Simulation summary

Formula, Space group, System, Functional, Result
hexagonal copper(II) sulfide, -, "neutral copper on the sulfur site (5-fold site), 36-atom cell", DFT-PBEsol, density of states within about 0.4 eV of the Fermi level 0.289 states/eV per atom
NbTaC, C2/m, under +1.5% of biaxial strain in the (11-20) plane, DFT-PBE, lattice constant a 5.505 Å; lattice constant b 3.104 Å; lattice constant c 10.09 Å
Mn2CaP2, P-3m1, -, DFT-PBE, density of states within about 0.2 eV of the Fermi level 0.622 states/eV per atom; spin polarisation near the Fermi level 18.01 %; largest spin moment on one atom 1.828 μB
LaMo6S8, R-3, "neutral La-on-Mo antisite, 30-atom cell", DFT-PBE, density of states within about 0.4 eV of the Fermi level 0.251 states/eV per atom